Computed values

Compound  Method  Remark  Result
monolayer MoS2 on PdBi2  r2SCAN+rVV10 with HSE06 band edges  this method failed a lab check: a barrier's change between two contacts, against spectra  electron injection barrier 0.235 eV; hole injection barrier 1.84 eV
tetragonal HgI₂(001)/orthorhombic CaSc₂O₄(001) interface  r2SCAN+rVV10 with HSE06 band edges  -  valence band lineup (HgI₂ measured from CaSc₂O₄) 0.584 eV; conduction band lineup (HgI₂ measured from CaSc₂O₄) -2.84 eV
P-3m1 La2O3(0001) on F-43m GaP(111)B  r2SCAN+rVV10 with HSE06 band edges  -  valence band lineup (La₂O₃ measured from GaP) -2.39 eV; conduction band lineup (La₂O₃ measured from GaP) 0.671 eV
tetragonal ZnGa₂S₄(100)/cubic BeSe(100)  r2SCAN+rVV10  -  work of separation 2.03 J/m^2; minimum interfacial distance 2.08 Å; dipole potential step across the interface -0.702 eV
Cccm SrGa2Te4(010) on P-3m1 MgBr2(0001)  r2SCAN+rVV10  -  work of separation 0.199 J/m^2; minimum interfacial distance 3.45 Å; dipole potential step across the interface 0.348 eV
B2 TiTc(110)/zinc-blende AlSb(110) interface  r2SCAN+rVV10 with HSE06 band edges  this method failed a lab check: a barrier's change between two metals on one substrate  electron injection barrier 0.922 eV; hole injection barrier 0.633 eV
orthorhombic TlF(100)/α-SnWO₄(010)  r2SCAN+rVV10  -  work of separation 0.259 J/m^2; minimum interfacial distance 3.55 Å; dipole potential step across the interface -0.242 eV
tetragonal SnO(001)/cubic KBr(100)  r2SCAN+rVV10  -  work of separation 0.192 J/m^2; minimum interfacial distance 3.73 Å; dipole potential step across the interface 0.278 eV
cubic DyH₂(111)/hexagonal Ru(101̄1), coincidence cell 3  r2SCAN+rVV10  -  work of separation 3.10 J/m^2; minimum interfacial distance 1.76 Å; ΔΦ (DyH₂ relative to Ru) -2.06 eV
Ca/InAs(110)  r2SCAN with HSE06 band edges  this method failed a lab check: a barrier's change between two contacts on one III–V crystal; this method failed a lab check: a barrier's change between two nitrides or other such compounds on Si or Ge  electron injection barrier -0.352 eV; hole injection barrier 0.601 eV
bcc Na(100)/brownmillerite Ba₂In₂O₅(100) interface  r2SCAN+rVV10 with HSE06 band edges  this method failed a lab check: a barrier's change between two metals on one substrate  electron injection barrier 0.293 eV; hole injection barrier 1.89 eV
P63/mcm Hf5Ge3(10-10) on Fm-3m Cu(110), fit 3  r2SCAN+rVV10  -  work of separation 3.58 J/m^2; minimum interfacial distance 2.51 Å; ΔΦ (Hf₅Ge₃ relative to Cu) -0.407 eV
tetragonal ZnF₂(100)/rhombohedral InBO₃(101̄4) interface  r2SCAN+rVV10 with HSE06 band edges  -  valence band lineup (ZnF₂ measured from InBO₃) -1.79 eV; conduction band lineup (ZnF₂ measured from InBO₃) -0.400 eV
1L-Bi₂Te₂Se/1L-MoTe₂  r2SCAN+rVV10 with HSE06 band edges  unreliable, as it has next to no gap  conduction band lineup (Bi₂Te₂Se measured from MoTe₂) -1.20 eV
tetragonal InGaP₂(001) [zincblende (100)]/tetragonal BiOF(001) interface  r2SCAN+rVV10 with HSE06 band edges  -  valence band lineup (InGaP₂ measured from BiOF) 3.14 eV; conduction band lineup (InGaP₂ measured from BiOF) 0.721 eV
1L-SnSb₂Te₄/1L-Bi₂Te₃  r2SCAN+rVV10  unreliable, as it has next to no gap  adhesion energy 14.6 meV/Å^2; interlayer separation 3.57 Å; interlayer dipole step -0.0408 eV